compound	functional	result
O2 on bare (111)-oriented rhodium	HSE06 (VASP)	barrier to O2 dissociation 0.0076 eV; adsorption energy of dissociatively adsorbed O2 -3.11 eV; work function prior to adsorption of O2 4.89 eV
a Σ9(114) grain boundary in Mo with C in hole 1	PET-MAD (a learned potential)	GB segregation energy E_seg per defect -2.32 eV; grain boundary energy (GBE) 0.0875 J/m2; excess volume ΔV/A 0.363 angstrom
grain boundary on the (10-13) plane in Ru	r²SCAN	grain boundary energy (GBE) 0.793 J/m2; excess volume ΔV/A 0.124 angstrom; area-specific resistance 0.3175 fΩ m²
Mo Σ3(112) GB + O (interstitial, site 3)	LDA (SIESTA, unrelaxed, basis: double-ζ polarised, transmission mesh ang: 130)	area-specific resistance 0.8994 fΩ m²
O adsorbed on a Pt/Ir/Pt(111) sandwich structure strained by -1.5%	r2SCAN (our DFT code, four layers)	adsorption energy of oxygen at a coverage of 1/4 ML -0.964 eV; incremental adsorption energy of O from 1/4 to 1/2 ML coverage -0.474 eV
elementary oxygen diffusion step along O–Si(IV)–O around site 59 (130° and 129° Si–O–Si linkages) in amorphous SiO2 sample G strained by +3.0%	PET-MAD (a learned potential)	reaction energy of the hop -0.351 eV; E_mig 1.42 eV
O/Pb/Pb/Th(111) at +5.5% strain	PET-MAD (a learned potential)	adsorption energy of oxygen at a coverage of 1/4 ML -2.96 eV; incremental adsorption energy of O from 1/4 to 1/2 ML coverage -2.82 eV; O adsorption energy (θ = 1/2 → 1 ML) -2.41 eV; ν(O–surface) at 1/4 ML coverage 240 cm^-1
O adsorbed on monolayer Re on W(110)	BEEF-vdW (VASP)	adsorption energy of oxygen at a coverage of 1/4 ML -3.27 eV; ν(O–surface) at 1/4 ML coverage 487 cm^-1
insertion of GaH into the H3Sn–NH2 bond	CCSD(T) (Psi4, jul-cc-pV(D+d)Z)	prereactive complex binding energy 45.19 kJ/mol; insertion activation energy ΔE‡ 7.60 kJ/mol; ΔrE -156.62 kJ/mol
As diffusion hop via Se_O–Si⁴⁺–O in Si(111)/SiO2 interface model D (around site 27, ∠Si–O–Si = 148° and 131°)	PET-MAD (a learned potential)	formation energy referenced to the atom in crystalline Si 3.32 eV; reaction energy of the hop 0.576 eV
Σ9(114) grain boundary in Cu with C in hole 1 and S for its roomy atom and its tight atom taken out	PET-MAD (a learned potential)	GB segregation energy E_seg per defect -0.298 eV; grain boundary energy (GBE) 0.858 J/m2; excess volume ΔV/A 1.07 angstrom
sample 9 of the Si/amorphous Ti0.50Si0.50 junction with Si replaced by Ga at site 5 of the film (neighbour shell of 7 Ti and 1 Si)	HSE06+SOC	energy change on segregation from the bulk -0.837 eV; n-SBH change 0.00402 eV
a Σ9(114) grain boundary in W with N in hole 1	r2SCAN (our DFT code, relaxing)	GB segregation energy E_seg per defect -2.26 eV; grain boundary energy (GBE) 0.934 J/m2; excess volume ΔV/A 0.396 angstrom
a-Ti0.50(Si,Ge)0.50/Si0.5Ge0.5 contact sample 5 with interstitial S in the film (site 3, neighbors: 3 Ti, 3 Ge, 2 Si)	PET-MAD (a learned potential, unrelaxed)	energy change on segregation from the bulk 1.05 eV
phosphorus moving along the Si(0)–Si(II)–O route at the model A (110) Si–SiO2 interface (entry 40, 2.33 Å Si–Si bond, 145° Si–O–Si angle, total charge +1)	PET-MAD (a learned potential)	reaction energy of the hop -0.871 eV; E_mig 0.461 eV
a Σ11(113) grain boundary in Rh with H for its roomy atom	PET-MAD (a learned potential)	GB segregation energy E_seg per defect -0.173 eV; grain boundary energy (GBE) 0.196 J/m2; excess volume ΔV/A 0.266 angstrom